Compound & System & Method & Remark & IP [eV] \\
\hline
H$_2$CdO$_2$ & 2D form & r²SCAN & - & 4.7 \\
ZnBi$_2$Te$_4$ & 2D form, +2.4% biaxial strain in its plane & GGA-PBE & - & 5.3 \\
Sn$_2$SSe & 2D form, on the lattice of Ge2SSe & HSE & - & 4.5 \\
GST-124 & 2D form & HSE06@PBE & - & 4.9 \\
Hf$_2$TiS$_3$Se$_3$ & 2D form & GGA-PBEsol & - & 5.5 \\
Sn2BiNbO6 & sheet & GGA-PBEsol & - & 5.6 \\
gallium monotelluride & 2D form, +2% uniaxial strain in its plane, at right angles to a shortest lattice vector & GGA-PBEsol & - & 5.3 \\
Cu2TeS4 & sheet & HSEsol & doubtful: the step to a band edge, which was taken from another method's bands, may not hold here & 6.3 \\
Bi$_2$Al$_2$As$_3$Br$_3$ & 2D form & optB88-vdW & doubtful & 5.6 \\
SnPt$_2$Se$_3$S$_3$ & 2D form & DFT-LDA & doubtful & 5.7 \\
In2GaSb3S9 & sheet & GGA-PBEsol & doubtful & 5.6 \\
As4Se3S3 & sheet, +4% uniaxial strain along a shortest lattice vector, other dimensions held & GGA-PBE & doubtful & 5.5 \\
ZrSn$_2$PtSe$_8$ & 2D form & GGA-PBE & - & 5.8 \\
P & sheet, -0.8% uniaxial strain along a shortest lattice vector & GGA-PBEsol & - & 5.0 \\
Bi$_3$InSeSTe$_4$ & 2D form & DFT-LDA & doubtful & 5.4 \\
gallium chloride & 2D form & GGA-PBEsol & - & 7.9 \\
In$_3$GaTe$_2$Se$_2$ & 2D form, -2% uniaxial strain in its plane, at right angles to a shortest lattice vector & DFT-LDA & doubtful & 5.8 \\
Pt$_2$SSe$_3$ & 2D form, -1% biaxial strain in its plane & GGA-PBE & doubtful & 5.6 \\
HfSSe & sheet & HSE & doubtful & 6.3 \\
manganous iodide & 2D form & PBEsol+U & - & 5.9 \\
PtSn$_2$S$_6$ & 2D form & DFT-LDA & - & 6.5 \\
InGaS$_2$ & 2D form, +3% uniaxial strain in its plane, at right angles to a shortest lattice vector & GGA-PBE & doubtful & 6.0 \\
Al$_2$SeS & 2D form & PBE+D3(BJ) & doubtful & 6.1 \\
In$_2$TeSe & 2D form & GGA-PBEsol & doubtful & 5.5 \\
Bi$_2$Sb$_4$Te$_9$ & 2D form, +1% biaxial strain in its plane & GGA-PBE & - & 5.2 \\
Bi$_2$Te$_2$Se & 2D form, -1% biaxial strain in its plane & GGA-PBEsol & - & 5.3 \\
Pt$_3$SeS$_5$ & 2D form, +2.25% biaxial strain in its plane & rSCAN & doubtful & 6.7 \\
ZrSnS$_4$ & 2D form & GGA-PBEsol & - & 6.5 \\
HfTiS2Se2 & sheet, -0.8% biaxial strain in its plane & revTPSS & - & 5.6 \\
PbSe & sheet & GGA-PBE & - & 4.5 \\
SnPtTe$_4$ & 2D form & RPBE & - & 4.8 \\
Hf3TiS8 & sheet, +2% biaxial strain in its plane & r²SCAN & - & 6.7 \\